r2SCAN predicts that Bi$_{2}$MnFeO$_{6}$ in R3 (remark: doubtful: it includes the strain energy of another functional's geometry) has a ΔE$_{f}$ of -1.6 eV atom⁻¹.
PET-OMat-S (machine-learned potential) predicts that Ni$_{2}$Ag$_{3}$Cu$_{2}$Ga in Pmmm has a ΔE$_{f}$ of 0.0 eV atom⁻¹.
vdW-DF2 gives ScIn$_{2}$AlO$_{6}$ in R3 (remark: doubtful: it includes the strain energy of another functional's geometry) a ΔE$_{f}$ of -2.6 eV atom⁻¹.
PBE predicts that ordered Nb$_{0.5}$Ta$_{0.5}$SeTe in P$\bar{6}$m2 (remark: doubtful: it includes the strain energy of another functional's geometry) has a ΔE$_{f}$ of -0.7 eV atom⁻¹.